First-principles data

Compound	Symmetry	System	Theory	Result
LaAlSi<sub>2</sub>	P-3m1	-	DFT-HSE06	lowest Γ-point phonon frequency excluding acoustic modes (imaginary reported as negative) 83.58 cm^-1
SrAg<sub>2</sub>PbS<sub>4</sub>	I-42m	-1.5% strain applied along the [100] axis	TM	computed E<sub>g</sub> 0.00 eV
Zn<sub>3</sub>Te<sub>2</sub>O	Cmc2<sub>1</sub>	-	DFT-PBEsol	bulk modulus B<sub>0</sub> 70 GPa
Ge<sub>9</sub>C	R3m	-	DFT-r2SCAN	atomic volume 20.7 Å³ per atom